First-principles data

formula; space group; functional; average nearest-neighbor distance around Pt (CN = 10) [Å]
PtNi3Si4; Pm; DFT-PBEsol; 2.565